First-principles data

compound  system  method  result
(0001) surface of β-Si3N4 covered with NH2 (6.0 nm⁻²) and NH (6.0 nm⁻²)  reaction Al-N-H* + SiH2I2 → Al-N-SiH2I* + HI (next cycle's ligand exchange; following N-H* + AlMe3 → N-AlMe2* + CH4 and then N-AlMe2* + NH3 → N-AlMe(NH2)* + CH4 and then N-AlMe(NH2)* + NH3 → N-Al(NH2)2* + CH4; the grafted Al is bonded to one N and two NH2 of the surface), 1.50 nm² supercell  r²SCAN+rVV10  highest occupied level of the slab (before the step, relative to vacuum) -4.43 eV; lowest unoccupied level of the slab (before the step, relative to vacuum) -0.80 eV; highest occupied level of the slab (after the step, with any gaseous product gone, relative to vacuum) -5.07 eV; lowest unoccupied level of the slab (after the step, with any gaseous product gone, relative to vacuum) -1.17 eV
α-cristobalite SiO2(101) with 4.9 single silanols per nm²  reaction O-SiHCl2* + H2O2 → O-SiHCl(OOH)* + HCl (co-reactant's ligand exchange; following O-H* + SiHCl3 → O-SiHCl2* + HCl; the grafted Si is bonded to one O of the surface), 1.63 nm² cell  r²SCAN+rVV10  highest occupied level of the slab (before the step, relative to vacuum) -8.08 eV; lowest unoccupied level of the slab (before the step, relative to vacuum) -1.37 eV; change in the cell's outward dipole (at the transition state, from the surface before the step) -0.54 e Å